| crystal | symmetry | functional | result |
|---|---|---|---|
| Y8Ge5Se | I-4 | r²SCAN | shear modulus 35.9 GPa; Young's modulus 92.1 GPa; Poisson ratio 0.28; density 5.58 g/cm³; hydrostatic bulk modulus 71.0 GPa; universal anisotropy index 0.20 |
| Sc2Rh2Ga3Ge | Cm | r²SCAN | mean Bader charge (Sc) 1.60 e; mean Bader charge (Rh) -1.26 e; mean Bader charge (Ga) -0.09 e; mean Bader charge (Ge) -0.40 e |
| BaPdPtAl | R3m | r²SCAN | states at the Fermi level 0.39 per eV per atom |
| Zr5Sb | C2/m | r²SCAN | electrons per atom (filled shells, Zr 4d) 3.1; band centre from the Fermi level (filled shells, Zr 4d) -1.42 eV; electrons per atom (filled shells, Sb 5s) 1.5; band centre from the Fermi level (filled shells, Sb 5s) -10.33 eV; electrons per atom (filled shells, Sb 5p) 3.7; band centre from the Fermi level (filled shells, Sb 5p) -3.80 eV |
| BaLaIn6 | Pmm2 | r²SCAN | reflectance (450 nm) 60 %; reflectance (550 nm) 62 %; reflectance (633 nm) 62 %; reflectance (650 nm) 62 % |
| LiPaGeS4 | Imma | r²SCAN with spin–orbit coupling | valence spin splitting 0.00 meV; valence spin splitting coefficient α 0.00 eV Å; conduction spin splitting 0.00 meV; conduction spin splitting coefficient α 0.00 eV Å |
| Y2Zn2GeSi | Pmmn | r²SCAN | interband ε2 (0.5 eV) 8.7; interband ε2 (0.75 eV) 6.1; interband ε2 (1 eV) 6.0; interband ε2 (1.25 eV) 9.0; interband ε2 (1.5 eV) 12; interband ε2 (2 eV) 19 |
| Sr4OF6 | P42/nmc | r²SCAN with spin–orbit coupling | r2SCAN gap with the coupling 4.37 eV |
| NaAuGe | Imm2 | r²SCAN | interband ε2 (0.5 eV) 23; interband ε2 (0.75 eV) 17; interband ε2 (1 eV) 14; interband ε2 (1.25 eV) 9.6; interband ε2 (1.5 eV) 9.5; interband ε2 (2 eV) 15 |
| RaCo2(PO4)2·H2O | C2 | r²SCAN+U | energy above hull 9 meV/atom; density 4.73 g/cm³; formation energy with spin-orbit coupling -2.186 eV/atom |
| Pd4Pt5Ge4 | I4/m | r²SCAN | interband ε2 (0.5 eV) 77; interband ε2 (0.75 eV) 52; interband ε2 (1 eV) 38; interband ε2 (1.25 eV) 33; interband ε2 (1.5 eV) 24; interband ε2 (2 eV) 16 |
| Fr2Cu2HfSe4 | C222 | r²SCAN+rVV10 | mean Bader charge (Fr) 0.79 e; mean Bader charge (Cu) 0.32 e; mean Bader charge (Hf) 1.87 e; mean Bader charge (Se) -1.02 e |
| Ca2MgSn9 | P4/mmm | r²SCAN | field gradient Vzz (Ca) 0.21 ×10²¹ V/m²; field gradient's asymmetry (Ca) 0.00; quadrupole coupling size (Ca) 0.212 MHz; highest NQR line (Ca) 0.045 MHz; field gradient Vzz (Mg) -0.07 ×10²¹ V/m²; field gradient's asymmetry (Mg) 0.00 |
| MnPt7 | Fm-3m | r²SCAN | shear modulus 70.9 GPa; Young's modulus 194 GPa; Poisson ratio 0.37; density 19.4 g/cm³; hydrostatic bulk modulus 249 GPa; universal anisotropy index 0.22 |
| K3Ce3PuSe8 | R-3m | r²SCAN+rVV10 | net moment 0.5 μB/atom |
| Zr2TiAl3 | P63/mmc | r²SCAN | reflectance (450 nm) 54 %; reflectance (550 nm) 51 %; reflectance (633 nm) 52 %; reflectance (650 nm) 54 % |
| O1-NiO2 | P-3m1 | r²SCAN+U+rVV10 shifted to the HSE06 gap | refractive index at 589 nm (across c) 3.63; refractive index at 589 nm (along c) 2.81 |
| CaMg2Pd2Sn2 | R-3m | r²SCAN | nearest neighbours (Mg–Pd) 2.72 Å; nearest neighbours (Pd–Sn) 2.73 Å; nearest neighbours (Ca–Sn) 3.28 Å |
| NiAuSe4 | P2/m | r²SCAN | energy of formation -0.2 eV/atom |
| ZnPuF6·3H2O | C2/c | r²SCAN shifted to the HSE06 gap | refractive index at 589 nm (at 3° from b) 1.56; refractive index at 589 nm (at 29° from c) 1.57; refractive index at 589 nm (at 31° from a) 1.60 |
| nitromagnesite (Mg(NO3)2·6H2O) | - | r²SCAN+rVV10 | elastic constant (C11) 46.4 GPa; elastic constant (C12) 28.0 GPa; elastic constant (C13) 18.2 GPa; elastic constant (C22) 38.7 GPa; elastic constant (C23) 16.2 GPa; elastic constant (C33) 24.8 GPa |
| Li2PbGeS4 | I-42m | r²SCAN shifted to the HSE06 gap | refractive index at 589 nm (across c) 2.78; refractive index at 589 nm (along c) 2.77 |
| La3Ag6In5 | Immm | r²SCAN | energy of formation -0.4 eV/atom |
| Ca2Pt6SnB | R-3m | r²SCAN | bulk modulus 134 GPa |